At the r²SCAN+D3(BJ) level, Sb3Te4 (R-3m, #166) shows a ΔHf of -0.06 eV/atom.
Experimentally, Hf2Si (I4/mcm) has a formation enthalpy of -190 kJ/mol (298 K). At the BEEF-vdW level, Hf2Si (P-62m, #189) shows a ΔHf of -0.66 eV/atom.
At the DFT-PBEsol level, GaTa8P3 (P422, #89) shows a ΔHf of -0.60 eV/atom.
According to SevenNet-0 (machine-learned potential), a sheet of In2Sb2STe5 has a ΔHf of -0.26 eV/atom.
At the DFT (r2SCAN) level, AlGa2NP2 (P3m1, #156) shows a ΔHf of -0.43 eV/atom.
At the DFT (LDA) level, CdAsI (P21/m, #11) (remark: doubtful: it includes the strain energy of another functional's geometry) shows a ΔHf of -0.36 eV/atom.
At the SevenNet-l3i5 (machine-learned potential) level, MgGe3S2Se2 (R-3m, #166) shows a ΔHf of -0.47 eV/atom.
According to PET-MAD-S 1.6 (machine-learned potential), GeC (P63/mmc) (remark: doubtful: it includes the strain energy of another functional's geometry) has a ΔHf of 0.78 eV/atom.